Simulation summary

We ran rigid-ion Morse (force field) on BaSrTi2O6 in P4/mmm (-1.2% biaxial strain in the (100) plane) and found that its energy difference ΔE with respect to the unstrained lattice is 2.629 meV per atom and its mean in-plane stress (negative in compression) is -2.875 GPa.
When Na₂AgCuO₄ in Amm2 (+1.5% biaxial strain in the (100) plane) is calculated with SevenNet-0 (machine-learned potential), the energy difference ΔE with respect to the unstrained lattice is 1.626 meV per atom and the mean in-plane stress (negative in compression) is 1.121 GPa.
When NbMo in Cmmm (+1.8% shear strain between [010] and [001]) is calculated with MACE-MPA-0 (machine-learned potential), the energy difference ΔE with respect to the unstrained lattice is 2.306 meV per atom and the shear component of the stress tensor is 2.439 GPa.
When Ba2ZrTiO6 in P4/mmm (+2% uniaxial strain along [001], other dimensions held) is calculated with PBE, the energy difference ΔE with respect to the unstrained lattice is 4.466 meV per atom and the uniaxial stress (tension positive) is 5.066 GPa.
When Cd₃HgZn₂S₆ in Cm (+2.4% uniaxial strain along [100]) is calculated with PET-OMat-S (machine-learned potential), the energy difference ΔE with respect to the unstrained lattice is 2.622 meV per atom and the uniaxial stress (tension positive) is 1.456 GPa.
We ran GFN1-xTB (tight binding) on ordered Ge₀.₂₅Si₀.₇₅ in P2/m (+1.6% biaxial strain in the (001) plane) and found that its energy difference ΔE with respect to the unstrained lattice is 5.639 meV per atom and its mean in-plane stress (negative in compression) is 2.448 GPa.
When Ta₃Mo₅ in Pmmm (-1.5% biaxial strain in the (010) plane) is calculated with PET-MAD-S 1.6 (machine-learned potential), the energy difference ΔE with respect to the unstrained lattice is 6.742 meV per atom and the mean in-plane stress (negative in compression) is -4.591 GPa.
We ran MACE-MPA-0 (machine-learned potential) on TiNb₂Mo₅ in Cm (-0.8% biaxial strain in the (001) plane) and found that its energy difference ΔE with respect to the unstrained lattice is 2.508 meV per atom and its mean in-plane stress (negative in compression) is -3.100 GPa.
When Ba2ZrSnO6 in P4/mmm (+3% uniaxial strain along [001], other dimensions held) is calculated with PET-MAD-S 1.6 (machine-learned potential), the energy difference ΔE with respect to the unstrained lattice is 11.27 meV per atom and the uniaxial stress (tension positive) is 7.872 GPa.
We ran PBE on SnGe4 in R3m (+2.4% biaxial strain in the (010) plane) and found that its energy difference ΔE with respect to the unstrained lattice is 8.868 meV per atom and its mean in-plane stress (negative in compression) is 2.225 GPa.
When ordered In₀.₂₅Ga₀.₇₅Te₀.₂₅Se₀.₇₅ in P3m1 (+3% uniaxial strain along [11-20], other dimensions held) is calculated with PET-OMat-S+D3(BJ) (machine-learned potential), the energy difference ΔE with respect to the unstrained lattice is 4.866 meV per atom and the uniaxial stress (tension positive) is 1.899 GPa.
We ran PET-OMat-S (machine-learned potential) on ordered Hf₀.₇₅Zr₀.₂₅O₂ in Amm2 (+0.8% uniaxial strain along [100]) and found that its energy difference ΔE with respect to the unstrained lattice is 0.476 meV per atom and its uniaxial stress (tension positive) is 1.739 GPa.
We ran MACE-MPA-0 (machine-learned potential) on Hf3Ni2Si3 in Cmcm (+2% biaxial strain in the (001) plane) and found that its energy difference ΔE with respect to the unstrained lattice is 11.11 meV per atom and its mean in-plane stress (negative in compression) is 5.638 GPa.
When Ba₂TiSnO₆ in P4/mmm (+4.5% biaxial strain in the (001) plane) is calculated with PBE (remark: doubtful), the energy difference ΔE with respect to the unstrained lattice is 42.91 meV per atom.
When Ti₂Si₃C₅ in P3m1 (-0.5% uniaxial strain along [0001]) is calculated with HSE06 (remark: doubtful: it includes the strain energy of another functional's geometry), the energy difference ΔE with respect to the unstrained lattice is 0.155 meV per atom.
We ran r2SCAN on YScIn₂N₄ in Cm (+4.5% shear strain between [001] and [010]) and found that its energy difference ΔE with respect to the unstrained lattice is 9.114 meV per atom and its shear component of the stress tensor is 5.025 GPa.